HISS predicts that Y4Au4SiGe3 [Cm] has a theoretical band gap of 0.0 eV.
PBEsol gives W5Mo [C2/m] a theoretical band gap of 0.0 eV.
LDA predicts that Mg3LiCu2 [P4/mmm] has a density of states within about 0.2 eV of the Fermi level of 0.342 states/eV per atom.
PBEsol gives Ta5Mo3N8 [Amm2] a density of states within about 0.4 eV of the Fermi level of 0.379 states/eV per atom, a shear modulus (Hill average) of 188.8 GPa, a Young's modulus (Hill average) of 483.2 GPa, a Poisson's ratio (Hill average) of 0.280, a longitudinal speed of sound in a polycrystal of 6.826 km/s and a transverse speed of sound in a polycrystal of 3.775 km/s.
PET-OMAD-S (machine-learned potential) gives BeHg3S2Se2 [R3m] a shear modulus (Hill average) of 13.31 GPa, a Young's modulus (Hill average) of 37.02 GPa, an elastic constant C11 of 65.24 GPa, an elastic constant C12 of 45.77 GPa, an elastic constant C13 of 45.66 GPa and an elastic constant C33 of 122.0 GPa.
vdW-DF3-opt2 gives La2BiTe [Cmme] a density of states within about 0.4 eV of the Fermi level of 0.495 states/eV per atom.
r2SCAN+SOC gives Ca2MnS3 [P-3m1] (remark: not the ground state) a largest spin moment on one atom of 4.445 μB and a largest orbital moment on one atom, in size of 0.001 μB.
LDA predicts that IrAl2 [Fm-3m] (-1% uniaxial strain along [111]) has a density of states within about 0.2 eV of the Fermi level of 0.407 states/eV per atom, a mean Fermi velocity of 8.634 10⁵ m/s, an energy relative to the unstrained cell of 0.729 meV/atom and a uniaxial stress, positive in tension of -1.403 GPa.